When MgZrRuAg [#99] (on the lattice of MgZrRuRh) is calculated with DFT (PBEsol), the resistivity at 300 K is 22.3 μΩ cm.
When Ru2Ni [#139] (on the lattice of Ru2Pt) is calculated with r2SCAN meta-GGA, the resistivity at 300 K is 14.8 μΩ cm.